DFT results

crystal, space group, system, functional, remark, result
"Al2O3 (amorphous, 7.2 surface OH per nm²)", -, "surface Al atom (bonded to 5 O, and to F of the adsorbate; 1.9 Å below the adsorbate-free surface's top heavy atom) beside intact adsorbed HfF4, surface coverage 0.90 nm⁻²", HSE06 ΔSCF on r2SCAN+rVV10 geometries, "its lab check passed, but had no case like this; one small patch, and a learned potential made the glass; the surface is metastable, as it has a lower form; its calibration, in a metal, may not carry over; a bond of the surface opens", "Al 2p3/2 core-level binding energy (CLBE, from the surface's pre-adsorption vacuum level, aligned to one measured peak) 79.84 eV"
"F-covered monoclinic HfO2(-111), 18.3 F atoms/nm²", -, "etch step *HfF4 + *O + HF(g) + H2O(g) → *HfF4-F + *O-H + H2O(g) (HF splitting its H-F bond over HfF4 and O, with H2O as the proton's relay), Hf site with initial d(Hf–O) = 1.96, 1.98, 2.22 Å and d(Hf–F) = 2.01, 2.05, 2.14, 2.34 Å, 1.31 nm² supercell", ωB97M-V//r2SCAN+rVV10, "not checked against measurements; other bonds change too; the surface is metastable, as it has a lower form", "ΔE_r from isolated reactants to desorbed products 0.61 eV; lowest reaction energy found among the sites, separated reactants to separated products -0.02 eV"
CoSi2 (cobalt silicide), "Fm-3m, cubic", S substituting for Si, r²SCAN, not checked against measurements, "ΔE_f relative to the most stable S site (Co-rich limit set by E_f = 0 for a native defect) 0.00 eV; ΔE_f relative to the most stable S site (Si-rich limit set by E_f = 0 for a native defect) 0.69 eV; E_f − E_f,min for S sites at mid-range chemical potentials 0.00 eV"
clean Cu(110) surface after uptake of 11.2 S atoms/nm², -, 0.72 nm² surface cell, r2SCAN+rVV10, "a rebuilt layer, which a real surface needn't reach; from a provisional projection", initial (pre-modification) average ICOHP of the surviving Cu–Cu back bonds of a lifted surface Cu that gains 3 S from the added atoms -0.90 eV; modified-surface mean ICOHP for the intact backbonds to Cu at a lifted surface Cu atom that binds 3 of the introduced S atoms -0.44 eV
CH3CHCHN(CH3)CH3 adsorbed on NiSi(111) exposing both Ni and Si atoms, -, -, rev-vdW-DF2, -, ΔZPVE on adsorption 0.08 eV; Bader charge on the adsorbate (net) -1.24 e; Δφ on adsorption at 1.16 nm² per adsorbate -1.20 eV; largest harmonic frequency of the adsorbed species 3044 cm-1
splitting of the Si–N linkage of Si(NHSiH3)(OSiH3)(OH)-NHSiH3 (a molecular model of silicon oxynitride) by a molecule of H3PO4 in aqueous media, -, "3 additional explicit water molecules, 1 M etchant, associative mechanism", LC-ωPBE-D3(BJ)/SMD//B3LYP-D4, this method missed its lab check; the change with temperature is unreliable; ωB97M-V's Si-N barriers are far below those from measured etch rates, per-bond log10 TST rate (rate in s⁻¹) for 1 M etchant at T = 80 °C 4.2; per-bond log10 TST rate (rate in s⁻¹) for 1 M etchant at T = 160 °C 3.6
cluster of 2 Ir atoms on the bare ZrN(100) surface, -, no reaction with the surface, GGA-PBEsol, the same calculation in r2SCAN+rVV10 missed its lab check, energy of the heaped or upright form less the flat-lying form 2.00 eV
F_O in amorphous In-Ga-Zn-O (In:Ga:Zn = 3:1:1), -, "on a threefold-coordinated O site with In neighbors at 2.06, 2.06 and 2.17 Å in the pristine host", DD-PBE0, a learned potential made the glass; not checked against measurements; one site in one model, (+/-) charge transition level below the CBM -0.07 eV
amorphous phase of In-Ga-Zn-O with 2:1:1 cation stoichiometry, -, "O atom (neighbours Ga at 1.83 Å (which has 4 O), Zn at 1.92 Å (4 O), In at 2.17 Å (5 O), In at 2.63 Å (6 O); 2.9 Å from the defect) at an O vacancy (charge +2; the missing O was bonded to 2 In and 1 Ga; nearest metals In at 2.3 Å, Ga at 2.4 Å, In at 2.4 Å, In at 2.7 Å and Ga at 3.5 Å), broadening = 1 eV, energy calibrated to expt. ZnO peak", r2SCAN with half a core hole, such values missed their lab check; a learned potential made the glass; includes a lasting rearrangement of the glass, "O K-edge absorption onset at a cross section of 0.25 Mb 531.90 eV; O K-edge absorption centroid position in the 528–548 eV window 538.82 eV; E_peak (O K-edge XAS, peak 1 of 2) 536.0 eV; absorption peak position E_peak at the O K edge (peak 2 of 2) 537.9 eV"
elementary step SiH3OC(CH3)(CHC(CH3)(O))* → SiH2OC(CH3)(CHC(CH3)(O))* + H* over the Mo(321) slab, -, -, r2SCAN+rVV10//rev-vdW-DF2, "not checked against measurements; a lower, chelated state may have been missed", "reaction energy relative to isolated adsorbed species, without coadsorbate interactions -1.53 eV"
amorphous InGaO_x (In/Ga = 1/5), -, "In atom (bonded to 5 O; 3.35 Å from the defect) at interstitial H (charge -1; as H on metal; nearest metals Ga at 1.5 Å, Ga at 2.8 Å, Ga at 3.1 Å, Ga at 3.3 Å and In at 3.4 Å)", HSE06 on r2SCAN geometries, "such values missed their lab check, which had only other elements; a learned potential made the glass; usually not the lowest form at this charge", C_Q(¹¹⁵In) -324 MHz
L12 Al3Sc(111) / 7 atomic planes of N-terminated rock-salt TaN(111) / L12 Al3Sc(111) junction, -, "bottom-to-top order, 4:13:4 commensurate interface supercell (surface cells per layer), max. strain 2.1%, layer-to-layer twist of close-packed rows 14°, then 14°, top and bottom electrodes aligned", PBEsol + Landauer transport, the same calculation in r2SCAN missed its lab check on sharp joins of pure metals; an idealized interface, AR 9.21 fΩ m²; 1 − T̄ (T̄ = mean electron transmission probability) 83.2 %; area-normalized Landauer conductance 0.09029 ×10¹⁵ S/m²
the gas-phase dissociative ionization e⁻ + MoCp2H2 → MoCp2H + H⁺ + 2 e⁻, -, -, B2GP-PLYP-D3(BJ)//ωB97X-D3(BJ), not checked against measurements, 0 K thermochemical threshold energy 16.46 eV
a Si dangling bond (backed by two Si and one O) near the interface of SiO2 on Si(001), -, "1.2 Å into the Si from interface 1, total charge -1, reaction: Si-H → H in one of that atom's back bonds", HSE, "one path at one site in one model; a carrier stays in the bands, so the reacting atoms have another charge; this method missed its lab check", "energy barrier from the initial state to the transition state 2.08 eV; activation energy for the reverse reaction, E_a,r 0.12 eV; E_FS − E_IS 1.96 eV"
Si-N bond-breaking reaction in wet etching of silicon nitride by aqueous HF plus H3O⁺ (cluster model Si(OH)3-N(SiH3)2), -, "reactants plus 3 explicit H2O, preformed etchant complex conc. 1 M, associative mechanism", PBE0-D3(BJ)/SMD//B3LYP-D4, this method missed its lab check, "Gibbs free energy of the reactant complex relative to the separated reactants at 25 °C 20.7 kJ/mol; relative Gibbs free energy of TS1 (Si-F bond forming and 2 H transfers, 25 °C, separated reactants set to zero) 60.2 kJ/mol; free energy of the adduct intermediate relative to the isolated reactants at 25 °C 8.6 kJ/mol; ΔG_TS2 relative to the free reactants (Si-N breaking, T = 25 °C) 21.5 kJ/mol; Gibbs energy ΔG of the post-reactive complex relative to the reactants at infinite separation (25 °C) -28.8 kJ/mol"
amorphous phase of In-Ga-Zn-O with 1:3:2 cation stoichiometry, -, "O atom (bonded to 4 Zn; 2.38 Å from the defect) at an O vacancy holding two H (charge 0; as two H on metals; the missing O was bonded to 1 In, 1 Ga and 2 Zn; nearest metals Zn at 1.7 Å, Ga at 1.9 Å, Zn at 2.3 Å, In at 2.4 Å and Zn at 3.5 Å)", HSE06 on r2SCAN geometries, such values missed their lab check; a learned potential made the glass, ¹⁷O NMR quadrupolar coupling parameter C_Q 2.85 MHz
W at the Mo(110)/Ru(0001) coincidence interface, -, "area per solute 1.05 nm², surface cell ratio 15:16, relative rotation 24.7°, residual Ru strain 3% / 0.9%", r²SCAN, "this method missed its lab check; an idealized interface, with no sites tried inside the Ru", "free-surface minus interface segregation energy per solute atom (Rice-Wang, negative = embrittling), with the solute on the Mo fracture surface 0.01 eV; Δ(2γ_int), solute on the Mo fracture surface 0.00 J/m^2"
"initially bare Si(100), with buckled dimers (p(2×2)), then modified (added F: 8.5 per nm²)", -, "recoil ejection of F from the surface, kick along the outward normal to the F atom, which has 1 F-Si bond to the surface and is outermost, 1.18 nm² cell at 0 K, one trajectory after a recoil of 6.833 eV", r2SCAN molecular dynamics, -, restoring force on the fluorine atom at t = 6.78 fs 4.21 eV/Å; restoring force on the fluorine atom at t = 15.08 fs 3.23 eV/Å; restoring force on the fluorine atom at t = 25.89 fs 1.88 eV/Å; restoring force on the fluorine atom at t = 37.49 fs 1.07 eV/Å; restoring force on the fluorine atom at t = 54.84 fs 0.44 eV/Å; restoring force on the fluorine atom at t = 74.4 fs 0.17 eV/Å
AlN (aluminum nitride), "P6_3mc, hexagonal", "ordered Si-for-N substitution (1 per 8 N sites), B4 parent lattice, cell formula Al8N7Si, cell symmetry P3m1, total charge 0, tensile axis [0001], uniaxial stress conditions", RPBE, not checked against measurements; earlier instabilities weren't tested, ideal tensile strength σ_ideal at the first Cauchy stress maximum 21.1 GPa; engineering tensile strain at peak stress 10 %; relative change in theoretical tensile strength σ_th vs. the pure host -40.5 %
interstitially incorporated Ru in amorphous HfSiO4, -, "charge state +1, E_F at midgap, averaged over the lowest-energy site of each cell", PBEsol on r2SCAN geometries, not checked against measurements; a learned potential made the glass; this method may prefer other sites, solution energy relative to bulk Ru 3.94 eV; insertion energy relative to an isolated Ru atom -3.83 eV
unimolecular decomposition of AsH2I(g) to AsHI(g) and H(g), -, -, ωB97M-V//ωB97X-D3(BJ), not checked against measurements, BDE(0 K) 2.91 eV
GaN (gallium nitride), -, "Ge substituting for N, spin magnetic moments of 1 and 2 μB in charge states +4 and +3, respectively, metastable in charge state +4", HISS + one-dimensional multiphonon theory with HSE06 coupling, "it has rearranged away from the named sites; one charge is never the lowest (negative U); the same atoms are lower as another defect; the spin is unsure; a lower electronic state was found; one vibration describes it poorly; the repulsion is overstated; such values missed their lab check badly, and real capture can be far faster", "direct multiphonon hole capture cross-section at 300 K, charge state +3 2.2e-21 cm²"
gas-phase dissociative electron attachment e⁻ + RhCp(C2Me2)(CO) → RhCp(CO)⁻ + MeC≡CMe, -, C2Me2: 2-butyne, B2GP-PLYP-D3(BJ)//ωB97X-D3(BJ), not checked against measurements, 0 K thermochemical threshold energy 0.43 eV
InGaZnO4 in the amorphous phase, -, "O atom (bonded to 2 In and 1 Ga; 3.10 Å from the defect) at an O vacancy holding two H (charge +2; as one H on metal and a hydroxyl; the missing O was bonded to 3 In and 1 Zn; nearest metals In at 1.8 Å, Zn at 2.0 Å, In at 2.4 Å, In at 2.6 Å and Ga at 3.5 Å)", HSE06 on r2SCAN geometries, such values missed their lab check; a learned potential made the glass; includes a lasting rearrangement of the glass, ¹⁷O NMR quadrupolar coupling parameter C_Q 6.07 MHz
polar orthorhombic (Pca21) HfO2 with Ti on 6.25% of the cation sites, -, "0 GPa, Hf30Ti2O64 quasirandom supercell, single configuration", r2SCAN+rVV10, -, average volume per cation 32.82 Å3; mean polar displacement of the anions from their fluorite sites 0.284 Å
an O vacancy near the interface of amorphous HfO2 on amorphous In2O3, -, "5.5 Å into the amorphous HfO2 from interface 2, at a site bonded to 4 Hf, Fermi level at the VBM of amorphous In2O3, against O2 molecules", HSE, one site in one model; a lower structure may be missing; not checked against measurements, E^f (q = +2) -2.16 eV
one chlorine atom introduced into the amorphous MoN structure, -, "in one cell, at the highest saddle of the easiest endless path, with nearby atoms Mo 2.24, Mo 2.32, Mo 2.41, Mo 2.43, N 2.44, N 2.47, N 2.56 Å away, without zero-point energy", PBEsol on rescaled r2SCAN geometries, "not checked against measurements; a site's energy may be too low, if the glass itself settled; a most stable site has a host atom moved to another place, and a lower one may have been missed; for H in metallic glasses such barriers are mostly above the measured ones; a learned potential made the glass", activation energy for diffusion 4.46 eV
the second intermediate in the aqueous cleavage of the Si-N bond of Si(NH2)2(OH)-NHSiH3 (a cluster model of silicon nitride) by H2F3⁻, -, "3 further explicit waters, etchant at 1 mol/L, associative path; at this point: adduct", B3LYP-D4/C-PCM, -, length of the Si–N bond to the leaving group 1.715 Å; silicon–fluorine distance in the new bond 1.713 Å; entering group–reaction centre–leaving group bond angle 91 deg
gas-phase reaction [Ga(OiPr)]2 → 2 Ga(OiPr), -, -, a collision-limit estimate on ωB97M-V//PBE0-D3(BJ), not checked against measurements, log10 of the upper-bound first-order rate constant (s⁻¹) in the high-pressure limit at 200 °C 6.5; log10 of the upper-bound first-order rate constant (s⁻¹) in the high-pressure limit at 300 °C 8.8; log10 of the upper-bound first-order rate constant (s⁻¹) in the high-pressure limit at 400 °C 10.4
adsorbate-free Ir (111) facet, -, "O atom (bonded to 3 Ir of the surface) of adsorbed atomic O, surface coverage 0.98 nm⁻²", PBEsol ΔSCF on r2SCAN+rVV10 geometries, -, "binding energy of the O 1s photoemission line (zero at the Fermi level, calibrated using one measured line) 530.53 eV"
anatase TiO2, "I4_1/amd, tetragonal", Cr substituting for Ti, r²SCAN, -, "distance between Cr and its nearest neighbor O in the +2 charge state 1.79 Å; Cr displacement from the ideal lattice site, charge state +2 0.01 Å; distance between Cr and its nearest neighbor O in the -1 charge state 1.95 Å; Cr displacement from the ideal lattice site, charge state -1 0.00 Å"
zircon-type ZrSiO4, -, "vacant O site, charge -1, spin 1/2, about Cs symmetry, nucleus: Zr with 7 O at 2.21 to 2.37 Å, with the most spin", HSE, not checked against measurements, ⁹¹Zr quadrupole coupling constant C_Q 41.7 MHz; asymmetry parameter of the electric-field-gradient (EFG) tensor 0.71